Simulation summary

We ran r2SCAN on Pt₂PdBaO₆ (Cmmm, No. 65) (in the unit cell of SrPdPt₂O₆) and found that its average DOS within approximately ±0.2 eV of the Fermi level is 0.170 states/eV per atom, its isotropic shear modulus μ (Hill approximation) is 44.95 GPa, its Hill Young's modulus EH is 126.4 GPa, its aggregate shear-wave velocity VS is 2.144 km s⁻¹ and its Debye temperature from elastic constants is 312.5 K.

When CuTa2W5 (Pm) (on the lattice of TiTa2W5) is calculated with r²SCAN+SOC, the average DOS within approximately ±0.2 eV of the Fermi level is 0.564 states/eV per atom.

We ran GW (G0W0 from PBEsol) on AgPt (Pm3̄m, No. 221) and found that its average DOS within approximately ±0.2 eV of the Fermi level is 1.173 states/eV per atom and its average Fermi velocity is 3.239 10⁵ m/s.

When CoRu₄WMo₂ (C2/m, No. 12) (in the unit cell of Nb₂WRu₄Co) is calculated with PBEsol, the average DOS within approximately ±0.2 eV of the Fermi level is 0.912 states/eV per atom and the maximum site-projected spin moment is 0.000 Bohr magnetons.

We ran r2SCAN on AuIr₅ (Cmmm, No. 65) ((100) biaxial strain, ε = -1%) and found that its average DOS within approximately ±0.2 eV of the Fermi level is 1.228 states/eV per atom, its energy difference ΔE with respect to the unstrained lattice is 5.003 meV/atom and its ⟨σ∥⟩ (tension positive) is -5.397 GPa.

We ran r2SCAN on Al₄CuScGe₂ (R3̄m, No. 166) (strained +3.6% in shear between [0001] and [112̄0]) and found that its average DOS within approximately ±0.2 eV of the Fermi level is 0.180 states/eV per atom, its energy difference ΔE with respect to the unstrained lattice is 4.619 meV/atom and its shear stress τ is 2.289 GPa.

We ran HSE06 on Cu₂GeAs₂ (I4̄2d, No. 122) (in the unit cell of Cu₂GeP₂) and found that its average DOS within approximately ±0.2 eV of the Fermi level is 0.034 states/eV per atom.

We ran r²SCAN-L on MnFe2PdNi2 (P4mm) and found that its average DOS within approximately ±0.2 eV of the Fermi level is 0.702 states/eV per atom, its spin polarisation in the vicinity of the Fermi level is -59.66 % and its maximum site-projected spin moment is 3.715 Bohr magnetons.